- CuMnS4V (space group Imma, no. 74): r²SCAN Cu–S nearest-neighbor distance 2.25 Å, Mn–S nearest-neighbor distance 2.39 Å, V–S nearest-neighbor distance 2.40 Å
- Al3Cu4 (space group R-3, no. 148): r²SCAN Cu–Al nearest-neighbor distance 2.51 Å, minimum Cu–Cu interatomic distance 2.54 Å
- PdRh2Te2 (space group Ibam, no. 72): r²SCAN Rh–Te nearest-neighbor distance 2.53 Å, minimum Pd–Pd interatomic distance 2.63 Å
- CsCaInO3 (space group Cmcm): r²SCAN In–O nearest-neighbor distance 2.04 Å, Ca–O nearest-neighbor distance 2.19 Å, Cs–O nearest-neighbor distance 3.02 Å
- Ca3Rh6P5 (space group Pmmn): r²SCAN Rh–P nearest-neighbor distance 2.29 Å, Ca–P nearest-neighbor distance 2.86 Å, Ca–Rh nearest-neighbor distance 2.97 Å
- La10Se19 (space group P4_2/n, no. 86): r2SCAN+rVV10 minimum Se–Se interatomic distance 2.51 Å, La–Se nearest-neighbor distance 3.03 Å
- As3Ba8Br4Sb (space group R-3m, no. 166): r2SCAN+rVV10 Ba–As nearest-neighbor distance 3.25 Å, Ba–Sb nearest-neighbor distance 3.35 Å, Ba–Br nearest-neighbor distance 3.45 Å
- LiPaSe4Y (space group Imma, no. 74): r2SCAN+rVV10 Li–Se nearest-neighbor distance 2.62 Å, Pa–Se nearest-neighbor distance 2.85 Å, Y–Se nearest-neighbor distance 2.85 Å
- ordered InSb0.5As0.5 (space group P-4m2, no. 115): r2SCAN+rVV10 In–As nearest-neighbor distance 2.67 Å, In–Sb nearest-neighbor distance 2.79 Å
- Mg2Ni2Ga (space group Immm): r²SCAN Ni–Ga nearest-neighbor distance 2.35 Å, Mg–Ni nearest-neighbor distance 2.70 Å
- Cu2Rb2Te4V (space group C222, no. 21): r2SCAN+rVV10 V–Te nearest-neighbor distance 2.58 Å, Cu–Te nearest-neighbor distance 2.59 Å, Rb–Te nearest-neighbor distance 3.73 Å
- Co4Ge4Y3 (space group I-43m, no. 217): r²SCAN Co–Ge nearest-neighbor distance 2.26 Å, Y–Ge nearest-neighbor distance 2.97 Å
- NbAs (space group Pnma): r²SCAN Nb–As nearest-neighbor distance 2.57 Å
- GeMgV (space group P4/nmm, no. 129): r²SCAN V–Ge nearest-neighbor distance 2.58 Å, Mg–Ge nearest-neighbor distance 2.76 Å
- C12H14Cl6N2Pu (space group P-1, no. 2): r2SCAN+rVV10 N–H nearest-neighbor distance 1.03 Å, H–C nearest-neighbor distance 1.08 Å, minimum C–C interatomic distance 1.38 Å, H–Cl nearest-neighbor distance 2.25 Å, Pu–Cl nearest-neighbor distance 2.58 Å
- O7Se3Tl2 (space group P-1, no. 2): r²SCAN Se–O nearest-neighbor distance 1.64 Å, Tl–O nearest-neighbor distance 2.56 Å
- O2SnSr (space group Pmmn, no. 59): r2SCAN+rVV10 Sn–O nearest-neighbor distance 1.97 Å, Sr–O nearest-neighbor distance 2.50 Å
- C2Br2F4 (space group P21/c): r2SCAN+rVV10 C–F nearest-neighbor distance 1.34 Å, C–Br nearest-neighbor distance 1.94 Å
- F5O2Pb (space group P-1, no. 2): r2SCAN+rVV10 minimum O–O interatomic distance 1.14 Å, Pb–F nearest-neighbor distance 2.04 Å
- SrZrCu4Al2 (space group P-6m2): r²SCAN Cu–Al nearest-neighbor distance 2.50 Å, Zr–Cu nearest-neighbor distance 2.57 Å, Sr–Cu nearest-neighbor distance 3.14 Å
- C6H24N4O8 (space group P-1, no. 2): r2SCAN+rVV10 H–O nearest-neighbor distance 0.98 Å, H–N nearest-neighbor distance 1.02 Å, C–H nearest-neighbor distance 1.09 Å, C–N nearest-neighbor distance 1.47 Å
- C8H13CuN5O7 (space group P-1, no. 2): r2SCAN+rVV10 Cu–O nearest-neighbor distance 1.92 Å
- Al3Cr (space group I4/mmm, no. 139): r²SCAN minimum Al–Al interatomic distance 2.72 Å, Cr–Al nearest-neighbor distance 2.72 Å
- AgB2O6P (space group C2/c, no. 15): r2SCAN+rVV10 B–O nearest-neighbor distance 1.37 Å, P–O nearest-neighbor distance 1.50 Å, Ag–O nearest-neighbor distance 2.25 Å